Simulation summary

1. monoclinic CsCaMnCl6(100) surface in C2, 6.9 Å thick film: DFT-HSE06 computed band gap 2.30 eV
2. hexagonal HfOsAs in P-62m: DFT-HSE06 computed band gap 0.00 eV; vs measured: band gap = 0 eV (C22 (Fe2P type), a metal, no gap)
3. rhombohedral ordered AlP0.6As0.2Sb0.2(11-20) surface in R3m, 8.0 Å thick film: mTASK computed band gap 1.76 eV
4. orthorhombic ordered Hf0.5Zr0.375Ti0.125(010) surface in Pmn2_1, 12.6 Å thick film: r²SCAN+SOC computed band gap 0.00 eV
5. cubic YB6(110) surface in Pm-3m, 8.6 Å thick film: HISS computed band gap 0.00 eV
6. InBiS2, film, in (100) orientation,, ≈12-Å-thick layer with the outermost S substituted by O, indices in the ordered crystal's lattice basis: DFT-HSE06 computed band gap 0.00 eV
7. tetragonal ordered Hf0.75Ti0.25Mo2 in P-4m2: OFR2 computed band gap 0.00 eV
8. W7Ag in Cmmm, (010) surface, 4.4 Å film: DFT-HSE06 computed band gap 0.00 eV
9. monoclinic In2Se3S2 in Cm: HSE06+D3(BJ) computed band gap 1.40 eV
10. monoclinic Ti4AlSb(110) surface in C2/m, 3.4 Å thick film: DFT-HSE06 computed band gap 0.00 eV
11. monoclinic Sc3PdGe3(100) surface in C2/m, 9.5 Å thick film: HISS computed band gap 0.00 eV
12. Hf2Zr4Pt3AuNi2Al6 in Cm: DFT-HSE06 computed band gap 0.00 eV